| crystal | case | method | remark | harmonic wavenumber [cm-1] | harmonic frequency with H replaced by D [cm-1] |
|---|---|---|---|---|---|
| OH-terminated α-cristobalite SiO2(101) with 4.9 single Si-OH groups per nm² | band of the bend of CH bonded to two C (the 6th highest in wavenumber of 8 such; one mode per cell) at the reacting site after the step O-H* + SiPh(OMe)3 → O-SiPh(OMe)2* + MeOH, cell area 1.6 nm² | r2SCAN+rVV10 | such values missed their lab check in r2SCAN+rVV10; the product may have lower forms | 873 | 679 |